Computed values

Within PBEsol, the (11-20) surface of Ga2AsSb [R3m] (6.3 Å film) is found to have a mean nearest-neighbour distance of 2.519 angstrom, a z_max − z_min of the slab's atomic positions of 4.913 angstrom and a smallest interatomic separation of 2.429 angstrom.
The (001) surface of cubic NiCo [No. 227] (6.9 Å film) was studied in PBEsol, where its mean nearest-neighbour distance equals 2.390 angstrom, its z_max − z_min of the slab's atomic positions equals 5.117 angstrom and its smallest interatomic separation equals 2.380 angstrom.
Within PBEsol, the (101) surface of tetragonal Pb2Rh [No. 140] (11.0 Å film) is found to have a mean nearest-neighbour distance of 2.781 angstrom, a z_max − z_min of the slab's atomic positions of 9.417 angstrom and a smallest interatomic separation of 2.677 angstrom.
The (010) surface of monoclinic GST (Ge2Sb2Te5) [No. 8] (9.0 Å film) was studied in PBEsol, where its mean nearest-neighbour distance equals 2.809 angstrom, its z_max − z_min of the slab's atomic positions equals 6.578 angstrom and its smallest interatomic separation equals 2.688 angstrom.
Within PBE+D3(BJ), a sheet of trigonal MoSSe [No. 164] (2 layers) is found to have a mean nearest-neighbour distance of 2.446 angstrom, a vertical distance between the top and bottom atoms of 9.540 angstrom and a mean layer spacing of 6.354 angstrom.
The (11-20) surface of rhombohedral Ti2NP [No. 166] (9.5 Å film) was studied in PBE, where its mean nearest-neighbour distance equals 2.180 angstrom, its z_max − z_min of the slab's atomic positions equals 8.656 angstrom and its smallest interatomic separation equals 2.044 angstrom.
A sheet of orthorhombic ordered SnS0.5Se0.5 [No. 26] (2 layers) was studied in rev-vdW-DF2, where its mean nearest-neighbour distance equals 2.678 angstrom, its vertical distance between the top and bottom atoms equals 8.631 angstrom and its mean layer spacing equals 5.711 angstrom.
A sheet of rhombohedral Sc2SeTe2 [No. 166] (2 layers) was studied in PBE+D3(BJ), where its mean nearest-neighbour distance equals 2.818 angstrom, its vertical distance between the top and bottom atoms equals 16.39 angstrom and its mean layer spacing equals 9.712 angstrom.
Within PBEsol, the (110) surface of Li2AgAl [F-43m] (11.0 Å film) is found to have a mean nearest-neighbour distance of 2.630 angstrom, a z_max − z_min of the slab's atomic positions of 9.020 angstrom and a smallest interatomic separation of 2.579 angstrom.
Within PBEsol, the (100) surface of monoclinic Ni4WHf [No. 12] (15.6 Å film) is found to have a mean nearest-neighbour distance of 2.506 angstrom, a z_max − z_min of the slab's atomic positions of 14.18 angstrom and a smallest interatomic separation of 2.448 angstrom.
Within PBEsol, the (10-10) surface of wurtzite zinc telluride [No. 186] (11.1 Å film) is found to have a mean nearest-neighbour distance of 2.582 angstrom, a z_max − z_min of the slab's atomic positions of 9.124 angstrom and a smallest interatomic separation of 2.518 angstrom.
The (11-20) surface of rhombohedral ZnScInO4 [No. 160] (6.8 Å film) was studied in PBEsol, where its mean nearest-neighbour distance equals 1.971 angstrom, its z_max − z_min of the slab's atomic positions equals 5.267 angstrom and its smallest interatomic separation equals 1.884 angstrom.